Calculated properties

compound; symmetry; theory; Sc 3d partial density of states at the Fermi level per eV per Sc atom; Rh 4d partial density of states at the Fermi level per eV per Rh atom
tetragonal Rh2MgSc; P4/mmm; DFT (r2SCAN); 0.24; 0.35